## ordered ZnS<sub>0.75</sub>Se<sub>0.25</sub> (No. 156)
r2SCAN meta-GGA results
lowest optical-branch frequency at the BZ center (negative for an imaginary mode): 49.52 1/cm
average lattice thermal conductivity at 300 K: 18.39 W/(m·K)
lattice thermal conductivity perpendicular to the c axis at 300 K: 19.75 W/(m·K)
lattice thermal conductivity parallel to c (300 K): 15.69 W/(m·K)
isotropic average of the lattice thermal conductivity tensor at 300 K in the absence of isotopic disorder: 19.34 W/(m·K)

## AuBiS<sub>2</sub> (No. 166)
r2SCAN meta-GGA results
lowest optical-branch frequency at the BZ center (negative for an imaginary mode): 39.93 1/cm
mean clamped-ion dielectric constant: 8.714
mean long-wavelength refractive index: 2.952

## HfTaPt<sub>10</sub> (No. 12), -3% biaxial strain in the (001) plane
CHGNet 0.3.0 (machine-learned potential) results
lowest optical-branch frequency at the BZ center (negative for an imaginary mode): 35.97 1/cm

## TiZrTaS<sub>6</sub> (No. 156)
r2SCAN+D3(BJ) results
lowest optical-branch frequency at the BZ center (negative for an imaginary mode): 25.63 1/cm

## Li2Be2PAs (P4mm)
DFT (PBEsol) results
lowest optical-branch frequency at the BZ center (negative for an imaginary mode): 152.7 1/cm
mean clamped-ion dielectric constant: 8.836
mean long-wavelength refractive index: 2.973

## ordered InAs<sub>0.8</sub>Sb<sub>0.2</sub> (No. 82)
DFT (PBEsol) results
lowest optical-branch frequency at the BZ center (negative for an imaginary mode): 52.30 1/cm
average lattice thermal conductivity at 300 K: 12.52 W/(m·K)
lattice thermal conductivity perpendicular to the c axis at 300 K: 12.72 W/(m·K)
lattice thermal conductivity parallel to c (300 K): 12.12 W/(m·K)
isotropic average of the lattice thermal conductivity tensor at 300 K in the absence of isotopic disorder: 12.54 W/(m·K)

## Pt4Ag (R-3m)
PET-OMat-S (machine-learned potential) results
lowest optical-branch frequency at the BZ center (negative for an imaginary mode): 29.75 1/cm

## NbRhPtAg (No. 119)
DFT (PBEsol) results
lowest optical-branch frequency at the BZ center (negative for an imaginary mode): 133.3 1/cm
phonon-limited basal-plane resistivity at 300 K: 11.94 μΩ cm
ρ<sub>ph</sub>(300 K) along c: 7.461 μΩ cm
e-ph coupling constant: 0.204
electron mean free path (EMFP) at 300 K: 12.37 nm

## ordered AlP<sub>0.5</sub>Sb<sub>0.5</sub> (No. 156), -3% uniaxial strain along [11-20]
DFT (PBEsol) results
lowest optical-branch frequency at the BZ center (negative for an imaginary mode): 61.06 1/cm
average lattice thermal conductivity at 300 K: 24.73 W/(m·K)
lattice thermal conductivity perpendicular to the c axis at 300 K: 27.87 W/(m·K)
lattice thermal conductivity parallel to c (300 K): 18.45 W/(m·K)
isotropic average of the lattice thermal conductivity tensor at 300 K in the absence of isotopic disorder: 25.07 W/(m·K)

## TaMoSi<sub>2</sub> (No. 25)
DFT (PBEsol) results
lowest optical-branch frequency at the BZ center (negative for an imaginary mode): 113.0 1/cm

## TiZn<sub>2</sub>Si (No. 123), +2% biaxial strain in the (001) plane
DFT-LDA results
lowest optical-branch frequency at the BZ center (negative for an imaginary mode): 156.2 1/cm

## La<sub>2</sub>CdCu (No. 38)
PET-OMat-S (machine-learned potential) results
lowest optical-branch frequency at the BZ center (negative for an imaginary mode): 61.75 1/cm